DFT results

With HSE, we obtain for V_O+2F near the interface of a-SiO2 on a-InGaZnO4 (model 2) (in the amorphous InGaZnO4, 2.3 Å away from interface 1) (remark: one site in one model; the defect moves or rebonds away from this site; an unsure charge correction; a lower structure may be missing; not checked against measurements) a binding energy (positive if bound) relative to 2 separate atoms of interstitial F 7.0 Å into the amorphous InGaZnO4 (Fermi level at the VBM of amorphous InGaZnO4) of 1.51 eV.